intermetallic MgScCuZn (space group P4₂/mmc, tetragonal) / DFT (PBEsol) (remark: doubtful) / energy relative to the F-43m order 75.22 meV/atom
intermetallic HfPdAgAl (space group P4̄3m, cubic) / DFT-LDA (remark: doubtful: it includes the strain energy of another functional's geometry) / energy relative to the F-43m order 7.470 meV/atom
intermetallic TaTcIrAl (space group P4/nmm, tetragonal) / RPA@r2SCAN / energy relative to the F-43m order 15.14 meV/atom
tantalum cobalt silicide TaCoSi (space group P4̄2m, tetragonal) / DFT-LDA (remark: doubtful: it includes the strain energy of another functional's geometry) / energy relative to the F-43m order 349.6 meV/atom
BaSrHgGe (space group P42/mmc) / SevenNet-l3i5 (machine-learned potential) / energy relative to the F-43m order 57.19 meV/atom
intermetallic PdAgZnAl (space group P4̄3m, cubic) / HSEsol (remark: doubtful: it includes the strain energy of another functional's geometry) / energy relative to the F-43m order -10.29 meV/atom
NaLuRhSb (space group P-43m) / mBEEF (remark: doubtful: it includes the strain energy of another functional's geometry) / energy relative to the F-43m order 157.6 meV/atom
intermetallic IrRhZnAl (space group P4₂/mmc, tetragonal) / PET-OMAD-S (machine-learned potential) / energy relative to the F-43m order 10.52 meV/atom
Fe7InCN (space group P4/nmm) / SCAN+rVV10 (remark: doubtful: it includes the strain energy of another functional's geometry) / energy relative to the F-43m order -4.810 meV/atom
intermetallic HfMnRhFe (space group P4̄2m, tetragonal) / r2SCAN meta-GGA (remark: doubtful: it includes the strain energy of another functional's geometry) / energy relative to the F-43m order 15.59 meV/atom
intermetallic HfPtCuIn (space group P4/nmm, tetragonal) / PET-OMat-S (machine-learned potential) / energy relative to the F-43m order 39.74 meV/atom
intermetallic MgZrIrCo (space group P4/nmm, tetragonal) / MACE-MPA-0 (machine-learned potential) / energy relative to the F-43m order 15.82 meV/atom